DFT results

crystal  symmetry  theory  remark  formation energy [eV per atom]
AgNa2N  P4/mmm  PET-OMat-S (machine-learned potential)  -  0.18
tetragonal Pt2LaSi2  P4/nmm, tetragonal  PBEsol  doubtful: it includes the strain energy of another functional's geometry  -1.14
hexagonal ReMoTe4  P-6m2, hexagonal  rev-vdW-DF2  doubtful  -0.01
tetragonal NbK3O8  I-42m, tetragonal  PBEsol  -  -1.50